{"compound": "rutile SnO2", "space_group": "P42/mnm", "system": "vacancy of O, charge +1, spin 1/2, about C2v symmetry, nucleus: Sn with 6 O at 2.06 to 2.08 Å, 3.76 Å from the atom with the most spin, mean of 2 alike", "method": "hybrid DFT (HSE06)", "remark": "the isotropic part lacks core polarization", "isotropic ¹¹⁹Sn hyperfine coupling a [MHz]": -169, "axial ¹¹⁹Sn hyperfine coupling b (A∥ = a + 2b) [MHz]": -0.61}